r2SCAN+rVV10 run on P6₃/mmc Cr₂AlC(0001) deposited on P6₃/mmc Zn(0001) finished: work of separation = 3.52 J/m², shortest distance across = 2.42 Å, contact potential = 0.560 eV
r2SCAN+rVV10 run on Pm3̄m NbRh₃(100) deposited on Fm3̄m CaF₂(111), fit 3 finished: shortest distance across = 2.12 Å, interface dipole = 1.94 eV
r2SCAN+rVV10 run on Im3̄m Ta(111) deposited on R3m InSe(0001) (remark: this method failed a lab check: work of separation) finished: work of separation = 2.55 J/m²
r²SCAN run on SnGaCo₆ (space group No. 123) finished: formation energy = 0.04 eV per atom
r2SCAN+rVV10 with HSE06 band edges run on P-43m Cu3TaTe4(100) on Fm-3m NaBr(100) finished: valence offset (film less substrate) = 2.43 eV, conduction offset (film less substrate) = -1.28 eV
r2SCAN+rVV10 run on I4/mmm WSi₂(101) deposited on P3₁21 Se(101̄0) finished: shortest distance across = 2.30 Å, interface dipole = 1.07 eV
r2SCAN+rVV10 with HSE06 band edges run on I4/mmm TiAl₃(001)/Fm3̄m MgO(100) contact (remark: this method failed a lab check: a barrier's change between two metals on one substrate) finished: electron barrier = 2.82 eV, hole barrier = 3.87 eV
r2SCAN+rVV10 run on Fm3̄m Cu(110) deposited on Pa3̄ ZnSe₂(110) (remark: this method failed a lab check: work of separation) finished: work of separation = 1.95 J/m²
r2SCAN+rVV10 with HSE06 band edges run on Cmcm Hf3AlN(001) on I-42d CuGaTe2(103) (remark: this method failed a lab check: a barrier's change between two metals on one substrate) finished: electron barrier = 0.597 eV, hole barrier = 0.603 eV
r2SCAN with HSE06 band edges run on ScSi on a Ge(111) substrate finished: electron barrier = 0.369 eV, hole barrier = 0.284 eV
r2SCAN+rVV10 with HSE06 band edges run on WSe2 on Mo0.25W0.75Se2 (remark: this method failed a lab check: barrier for holes) finished: hole barrier from the lower sheet into the upper = -0.0898 eV
r2SCAN+rVV10 run on P6̄m2 MoP(101̄1) deposited on P2₁2₁2₁ Ag₂SiO₃(011) finished: shortest distance across = 2.11 Å, interface dipole = -0.0768 eV
r2SCAN+rVV10 run on Pm3̄m Pd₃Sn(100) deposited on Fm3̄m RbF(100) finished: shortest distance across = 2.73 Å, interface dipole = 2.03 eV
r2SCAN+rVV10 run on C2/c Nb₂O₅(100) deposited on Pmc2₁ InGaN₂(010) [wurtzite (10-10)] finished: work of separation = 1.28 J/m², shortest distance across = 2.11 Å, interface dipole = 1.21 eV
r2SCAN+rVV10 run on I4/mcm Mo₂B(101) deposited on C2/c Bi₂Se₃O₁₀(100) (remark: this method failed a lab check: work of separation) finished: work of separation = 3.16 J/m²
r2SCAN+rVV10 with HSE06 band edges run on P6₃/mmc MoS₂(0001)/C2/m Zn₂V₂O₇(110) stack finished: valence offset (film less substrate) = 2.47 eV, conduction offset (film less substrate) = 0.463 eV